Computed values

r²SCAN+rVV10 run on SbTe (space group P-3m1) finished: density = 6.39 g/cc, formation energy with respect to competing phases = 2 meV/atom, E_coh = 2.76 eV atom⁻¹, DOS(E_F) = 0.018 per eV per atom